{"compound": "Zr6BSi2", "space_group": "P-62m, No. 189", "method": "HSE06", "density of states within about 0.2 eV of the Fermi level [states/eV per atom]": 0.534}
{"compound": "AlB4As5", "space_group": "R3m, No. 160", "method": "TM", "formation energy [eV per atom]": 0.0}
{"compound": "BSi2As", "space_group": "I-42d, No. 122", "system": "+1.5% biaxial strain parallel to (001), zero out-of-plane strain", "method": "HSE06", "calculated band gap [eV]": 0.7}
{"compound": "K2ZrCl2I4", "space_group": "C2/m, No. 12", "method": "r²SCAN+D3(BJ)-ATM", "remark": "doubtful", "electron effective mass [electron masses]": 1.21}
{"compound": "MgZn3S3Se", "space_group": "Amm2", "method": "r2SCAN", "mean electronic relative permittivity": 5.199, "long-wavelength refractive index (mean over directions)": 2.280}
{"compound": "Au2Te2Se", "space_group": "C2/m, No. 12", "method": "optB88-vdW", "density of states within about 0.2 eV of the Fermi level [states/eV per atom]": 0.520, "shear modulus (Hill average) [GPa]": 24.87, "Young's modulus (Hill average) [GPa]": 67.08, "Poisson's ratio (Hill average)": 0.348, "longitudinal speed of sound in a polycrystal [km/s]": 3.319, "transverse speed of sound in a polycrystal [km/s]": 1.601}
{"compound": "Zn2CoNi", "space_group": "C2/m, No. 12", "method": "r2SCAN", "volume [Å³ per atom]": 12}
{"compound": "Sn3Si4Ge2C3", "space_group": "Cm, No. 8", "method": "HSE03", "energy of mixing from SnGe2C and SnSi2C in the R3m structure [meV/atom]": 38.11}
{"compound": "Mg2NiAu", "space_group": "Fm-3m", "method": "PET-OMat-S (machine-learned potential)", "bulk modulus [GPa]": 86}
{"compound": "Ti3Ir2Ge3", "space_group": "P-62m, No. 189", "method": "PBEsol", "formation energy [eV per atom]": -0.7}
{"compound": "Pt2CuIn", "space_group": "Fm-3m, No. 225", "method": "r2SCAN", "density [g/cm³]": 15.21, "mean distance to the nearest neighbour [Å]": 2.721, "lattice constant a [Å]": 6.284, "mean distance from the In site to its 8 nearest neighbours [Å]": 2.721}
{"compound": "ZrRh2Li", "space_group": "P4/mmm, No. 123", "method": "HSE06", "volume [Å³ per atom]": 15}